r2SCAN molecular dynamics gives one impact of a neutral 6.8 eV Xe atom on clean (111) surface of platinum (angle to normal: 30°, impact parameters: 0.83 Å and 1.94 Å (two top-layer Pt atoms), slab temperature: 0 K, depth origin: topmost host atom, positive downward) (remark: one trajectory, not a mean) a kinetic energy of the impinging particle at a simulation time of 1.3 fs of 6.86 eV, a kinetic energy of the impinging particle at a simulation time of 24 fs of 6.90 eV, a kinetic energy of the impinging particle at a simulation time of 44.4 fs of 6.86 eV, a kinetic energy of the impinging particle at a simulation time of 65.1 fs of 6.45 eV, a kinetic energy of the impinging particle at a simulation time of 87.2 fs of 4.41 eV and a kinetic energy of the impinging particle at a simulation time of 103.4 fs of 1.41 eV.